Calculated properties

Ca2Ir2InAl3 in Cm; r²SCAN; plasma frequency ωp: 4.42 eV; rms band velocity at the Fermi level: 5.81 ×10⁵ m/s; λ × ρ0: 15.5 ×10⁻¹⁶ Ω m²; lowest free-carrier plasma energy: 2.47 eV; maximum plasma frequency: 5.18 eV; product of bulk resistivity and mean free path (ρ0λ) along the optimal axis: 11.7 ×10⁻¹⁶ Ω m²
FeNi3Pt12 in P4/mmm; r²SCAN; plasma frequency ωp: 5.29 eV; rms band velocity at the Fermi level: 3.52 ×10⁵ m/s; λ × ρ0: 7.64 ×10⁻¹⁶ Ω m²; lowest free-carrier plasma energy: 4.91 eV; maximum plasma frequency: 5.47 eV; product of bulk resistivity and mean free path (ρ0λ) along the optimal axis: 7.01 ×10⁻¹⁶ Ω m²
NbSn2 in Fddd; r²SCAN; plasma frequency ωp: 3.18 eV; rms band velocity at the Fermi level: 4.09 ×10⁵ m/s; λ × ρ0: 21.6 ×10⁻¹⁶ Ω m²; lowest free-carrier plasma energy: 2.91 eV; maximum plasma frequency: 3.52 eV; product of bulk resistivity and mean free path (ρ0λ) along the optimal axis: 17.2 ×10⁻¹⁶ Ω m²
Zr3Au2Zn7 in R-3m; r²SCAN; plasma frequency ωp: 3.76 eV; rms band velocity at the Fermi level: 4.21 ×10⁵ m/s; λ × ρ0: 15.6 ×10⁻¹⁶ Ω m²; lowest free-carrier plasma energy: 3.63 eV; maximum plasma frequency: 4.01 eV; product of bulk resistivity and mean free path (ρ0λ) along the optimal axis: 13.8 ×10⁻¹⁶ Ω m²
tetragonal ordered SrPd2Sn1.5Si0.5 in P-4m2; r²SCAN; plasma frequency ωp: 4.92 eV; rms band velocity at the Fermi level: 6.83 ×10⁵ m/s; λ × ρ0: 14.2 ×10⁻¹⁶ Ω m²; lowest free-carrier plasma energy: 3.22 eV; maximum plasma frequency: 5.58 eV; product of bulk resistivity and mean free path (ρ0λ) along the optimal axis: 10.9 ×10⁻¹⁶ Ω m²
hexagonal YPd6Si4 in P-6m2; r²SCAN; plasma frequency ωp: 3.27 eV; rms band velocity at the Fermi level: 4.05 ×10⁵ m/s; λ × ρ0: 22.0 ×10⁻¹⁶ Ω m²; lowest free-carrier plasma energy: 3.10 eV; maximum plasma frequency: 3.59 eV; product of bulk resistivity and mean free path (ρ0λ) along the optimal axis: 16.6 ×10⁻¹⁶ Ω m²
hexagonal Mg2SnN in P6_3/mmc; r²SCAN; plasma frequency ωp: 6.11 eV; rms band velocity at the Fermi level: 9.80 ×10⁵ m/s; λ × ρ0: 15.4 ×10⁻¹⁶ Ω m²; lowest free-carrier plasma energy: 1.88 eV; maximum plasma frequency: 7.37 eV; product of bulk resistivity and mean free path (ρ0λ) along the optimal axis: 11.2 ×10⁻¹⁶ Ω m²
ErPd2Si2 in I4/mmm; r²SCAN; plasma frequency ωp: 5.62 eV; rms band velocity at the Fermi level: 6.99 ×10⁵ m/s; λ × ρ0: 11.1 ×10⁻¹⁶ Ω m²; lowest free-carrier plasma energy: 4.79 eV; maximum plasma frequency: 6.99 eV; product of bulk resistivity and mean free path (ρ0λ) along the optimal axis: 7.59 ×10⁻¹⁶ Ω m²
orthorhombic Ni6PtCu5 in Immm; r²SCAN; plasma frequency ωp: 4.55 eV; rms band velocity at the Fermi level: 3.16 ×10⁵ m/s; λ × ρ0: 10.0 ×10⁻¹⁶ Ω m²; lowest free-carrier plasma energy: 4.32 eV; maximum plasma frequency: 4.79 eV; product of bulk resistivity and mean free path (ρ0λ) along the optimal axis: 9.07 ×10⁻¹⁶ Ω m²
orthorhombic Sr3Au4In in Immm; r²SCAN; plasma frequency ωp: 4.52 eV; rms band velocity at the Fermi level: 6.87 ×10⁵ m/s; λ × ρ0: 18.2 ×10⁻¹⁶ Ω m²; lowest free-carrier plasma energy: 2.73 eV; maximum plasma frequency: 6.49 eV; product of bulk resistivity and mean free path (ρ0λ) along the optimal axis: 9.52 ×10⁻¹⁶ Ω m²
tetragonal YVMnSi2 in I-4m2; r²SCAN; plasma frequency ωp: 2.25 eV; rms band velocity at the Fermi level: 2.58 ×10⁵ m/s; λ × ρ0: 28.9 ×10⁻¹⁶ Ω m²; lowest free-carrier plasma energy: 2.22 eV; maximum plasma frequency: 2.26 eV; product of bulk resistivity and mean free path (ρ0λ) along the optimal axis: 28.3 ×10⁻¹⁶ Ω m²
orthorhombic TaNb2Si6 in C222; r²SCAN; plasma frequency ωp: 3.52 eV; rms band velocity at the Fermi level: 4.65 ×10⁵ m/s; λ × ρ0: 20.0 ×10⁻¹⁶ Ω m²; lowest free-carrier plasma energy: 3.12 eV; maximum plasma frequency: 4.08 eV; product of bulk resistivity and mean free path (ρ0λ) along the optimal axis: 19.3 ×10⁻¹⁶ Ω m²
Pt2Cu3Au2 in C2/m; r²SCAN; plasma frequency ωp: 5.81 eV; rms band velocity at the Fermi level: 7.16 ×10⁵ m/s; λ × ρ0: 11.0 ×10⁻¹⁶ Ω m²; lowest free-carrier plasma energy: 5.21 eV; maximum plasma frequency: 6.45 eV; product of bulk resistivity and mean free path (ρ0λ) along the optimal axis: 8.38 ×10⁻¹⁶ Ω m²
tetragonal Zr4InGe7 in I-4m2; r²SCAN; plasma frequency ωp: 2.75 eV; rms band velocity at the Fermi level: 5.29 ×10⁵ m/s; λ × ρ0: 36.0 ×10⁻¹⁶ Ω m²; lowest free-carrier plasma energy: 1.87 eV; maximum plasma frequency: 3.10 eV; product of bulk resistivity and mean free path (ρ0λ) along the optimal axis: 28.5 ×10⁻¹⁶ Ω m²
orthorhombic Ni(O2)F in C222_1; r²SCAN+U; plasma frequency ωp: 1.56 eV; rms band velocity at the Fermi level: 2.83 ×10⁵ m/s; λ × ρ0: 58.1 ×10⁻¹⁶ Ω m²; lowest free-carrier plasma energy: 1.33 eV; maximum plasma frequency: 1.67 eV; product of bulk resistivity and mean free path (ρ0λ) along the optimal axis: 51.2 ×10⁻¹⁶ Ω m²
monoclinic Zr3CSe3 in P2_1/m; r²SCAN; plasma frequency ωp: 2.12 eV; rms band velocity at the Fermi level: 3.92 ×10⁵ m/s; λ × ρ0: 47.2 ×10⁻¹⁶ Ω m²; lowest free-carrier plasma energy: 0.63 eV; maximum plasma frequency: 3.47 eV; product of bulk resistivity and mean free path (ρ0λ) along the optimal axis: 18.3 ×10⁻¹⁶ Ω m²